formula & symmetry & case & theory & remark & result \\
\hline
NbC & Fm-3m & Cl trapped at a vacancy of C, Cl next to 6 Nb and 12 C, including the vacancy's formation, Cl taken from HCl with release of H2, removed C referred to the pure element & RPBE on rescaled r2SCAN geometries & not checked against measurements; the defect's cell may have distorted, which slightly raises its energy & solution energy without ZPE correction 3.42 eV; energy of solution corrected for zero-point vibrations using r2SCAN frequencies 3.43 eV \\
a free-standing (111) film of 5 cation layers cut from non-polar orthorhombic (Pbcn) Hf0.5Zr0.5O2 & - & indexed on a 4.9 × 5.7 × 5.2 Å cell, Hf and Zr in alternate planes, at -1.5% biaxial strain, bare & r2SCAN+rVV10 & not checked against measurements; it may have no barrier to the lower form; only metastable & average bond length of 2-fold coordinated O at the negative polar surface 2.00 Å; mean atoms-in-molecules (AIM) charge per O atom bonded to 2 cations at the negative (P−) polar face -1.26 e; average bond length of 3-fold coordinated O at the negative polar surface 2.12 Å; mean atoms-in-molecules (AIM) charge per O atom bonded to 3 cations at the negative (P−) polar face -1.32 e; average bond length of 4-fold coordinated O at the negative polar surface 2.26 Å; mean atoms-in-molecules (AIM) charge per O atom bonded to 4 cations at the negative (P−) polar face -1.40 e \\
adsorbate-free 4H-SiC(11-20) surface & - & C atom (bonded to H and 2 C, and to Si of the surface) of intact adsorbed pyridine, coverage = 0.93/nm2 & r2SCAN on r2SCAN+rVV10 geometries & - & atoms-in-molecules (AIM) charge on C in the ground state -0.63 e; Bader charge on C in the core-hole state, including the charge of the hole -1.35 e; ΔN$_{Bader}$ of the adsorbate (core-hole state minus ground state, overestimates charge transfer) 0.42 \\
substitutional Mn (Si site) at the (111) twin boundary of NiSi in the MnP structure & - & solute coverage of 0.88 nm⁻² & GGA-PBEsol & the solute's site lies off the boundary plane & magnetic moment at the Mn solute site 3.49 μ_B \\
amorphous ternary oxide containing indium and zinc in a mole ratio of 1 to 2 & - & O atom (neighbours Zn at 1.94 Å (which has 4 O), Zn at 2.03 Å (5 O), In at 2.11 Å (5 O), Zn at 2.11 Å (3 O); 2.76 Å from the defect) at interstitial H (charge -1; as H on metal; nearest metals Zn at 1.6 Å, Zn at 1.9 Å, In at 2.2 Å, Zn at 3.0 Å and In at 3.4 Å) & HSE06 on r2SCAN geometries & such values missed their lab check; a learned potential made the glass; usually not the lowest form at this charge; the sign means little, as η is near 1 & ¹⁷O quadrupolar coupling constant C_Q -2.88 MHz; η$_Q$ 0.89 \\
amorphous SiO2 with 4.1 F per nm² & - & etch step (*O)SiF3 + CF3(g) → *O• + SiF3(CF3)(g) (CF3• breaking the last Si-O back bond, from the Si side; once the site has reacted with 2 HF), at a site where one Si atom starts bonded to F at 1.56, F at 1.57, F at 1.57, O at 1.60 Å, 1.45 nm² cell & HSE06-D3(BJ)//r2SCAN+rVV10 with a ωB97M-V cluster correction & r2SCAN+rVV10 missed its lab check on barriers; a lower path may exist; one patch of a glass that a learned potential made; one site of one small amorphous model; other bonds change too; semilocal DFT tends to lower or remove radicals' barriers; the surface is metastable, as it has a lower form & reverse barrier from the adsorbed products 0.83 eV; E$_a$,overall (largest rise from any state to a later one, incl. desorption) 3.42 eV \\
a parallel bilayer of GaSe-type AlTe sliding from AbbA BccB to AbbA CaaC stacking & - & sites lettered from the bottom, anions in capitals & r2SCAN+rVV10 & not checked against measurements & shear domain-wall energy per unit length in the FK model 0.658 eV/nm; tensile domain wall energy (Frenkel-Kontorova model) 1.065 eV/nm; width of a tensile stacking boundary according to the Frenkel-Kontorova model 7.20 nm \\
α-GaN & - & complex of substitutional iron on the gallium site and substitutional magnesium on the gallium site, charge -1, spin 5/2, about Cs symmetry, nucleus: Fe with 4 N at 1.92 to 1.98 Å, part of the defect and with the most spin & HSE & - & atomic spin population (Voronoi partitioning) 4.120 electrons; atomic s spin population ρ$_s$ (PAW sphere) 0.017 electrons; PAW-sphere p spin population of the atom 0.090 electrons; atomic d spin population ρ$_d$ (PAW sphere) 3.922 electrons \\
SiH$_2$I$_2$* → SiHI$_2$* + H* on the Si-terminated MnP-type RhSi(011) surface (b < a < c setting) with 12.6 Si nm⁻² preadsorbed & - & 1.58 nm² surface supercell & harmonic transition-state theory on RPBE//rev-vdW-DF2 & the search may have missed a lower arrangement of the layer & lg(k$_{rev}$/s⁻¹) at 300 °C, site-normalised, unit coverages 1.9; log10 of the reaction probability per gas-surface collision at 300 °C -11.0 \\
clean 2×1-reconstructed Ge(001) surface & - & band of the wag of PH2 bonded to Ge (one mode per cell) at the reacting site after the step PH3(g) → PH2* + H* (at the two atoms of one dimer (bare Ge and bare Ge)), 2.6 nm² supercell & r2SCAN+rVV10 & not checked against measurements; the product may have lower forms & absolute IR intensity A per cell (E-field perpendicular to the surface) 1.1 km/mol \\
aqueous Si–N hydrolysis (cluster: Si(CH$_3$)(NH$_2$)$_2$-NHSiH$_3$, model for: SiCN, reagent: H2O, assisting species: NH$_3$) & - & 3 added explicit waters, c(etchant) = 1 mol/L, along the associative path & PBE0-D3(BJ)/SMD//B3LYP-D4 & this method missed its lab check; ωB97M-V's Si-N barriers are far below those from measured etch rates & ΔG‡ at 25 °C (maximum rise in G from the reactants or any prior minimum) 71.1 kJ mol⁻¹; log10(k$_{Eyring}$/s⁻¹) per bond at 25 °C with 1 mol/L etchant 0.3 \\
hydroxylated α-Al$_2$O$_3$(0001) with a bridging OH density of 15.3 nm⁻² & - & band of the bend of OH bonded to two Al (mixed with the bend of OH bonded to two Al and Hf; the lower in wavenumber of 2 such; one mode per cell) at the reacting site after the step O-H* + HfBr4 → O-HfBr3* + HBr, 1.4 nm² supercell & rev-vdW-DF2 & not checked against measurements; the product may have lower forms & absolute IR intensity A per cell (E-field perpendicular to the surface) 11 km/mol \\
W(CO)6 adsorbed on fluorinated bixbyite In2O3(111), with 3.4 bridging F per nm² & - & coverage 0.56 per nm², intact & r2SCAN+rVV10 & not checked against measurements & adsorption energy (negative if bound) -0.72 eV \\
gaseous As(SH) & - & name: (sulfanyl)arsenic & binary-encounter-Bethe (BEB) theory on G0W0 levels//ωB97X-D3(BJ) & not checked against measurements & k$_{ion}$ (Maxwellian electrons, k$_{BT}$ = 2 eV) 5.5e-16 m³/s; k$_{ion}$ (Maxwellian electrons, k$_{BT}$ = 3 eV) 3.6e-15 m³/s; k$_{ion}$ (Maxwellian electrons, k$_{BT}$ = 5 eV) 1.9e-14 m³/s; k$_{ion}$ (Maxwellian electrons, k$_{BT}$ = 10 eV) 7.9e-14 m³/s \\
reaction SiCl* + H* → HCl* + Si* on Si-terminated tetragonal WSi2(112) precovered with 14.5 O per nm² & - & 1.24 nm² surface supercell & harmonic transition-state theory on optB88-vdW//rev-vdW-DF2 & the same calculation in rev-vdW-DF2 missed its lab check on clean surfaces' barriers; the surface itself rearranges; the layer rearranges into a higher form than its reference, and a lower one may exist; the layer rearranges into a lower form than its reference; the layer has a lower arrangement that the search missed; the barrier may be too high, as the path starts above the reactants' lowest state; may include a further rebuilding of the surface; may be too fast, as any rise to the separated fragments isn't counted & log₁₀(k$_1$/s⁻¹), forward step, per site with θ = 1 for each adsorbed reactant, T = 200 °C -9.9; log₁₀(k$_1$/s⁻¹), forward step, per site with θ = 1 for each adsorbed reactant, T = 300 °C -5.9; log₁₀(k$_1$/s⁻¹), forward step, per site with θ = 1 for each adsorbed reactant, T = 400 °C -3.0 \\
amorphous ternary oxide containing gallium and zinc in a mole ratio of 5 to 1 & - & Ga atom (bonded to 4 O; 2.88 Å from the defect) at an O vacancy holding one H (charge +1; as H on metal; the missing O was bonded to 2 Ga and 1 Zn; nearest metals Ga at 1.8 Å, Ga at 2.2 Å, Zn at 2.4 Å, Ga at 2.9 Å and Ga at 3.1 Å) & LAK on r2SCAN geometries & such values missed their lab check; a learned potential made the glass & ⁷¹Ga C_Q 17.2 MHz \\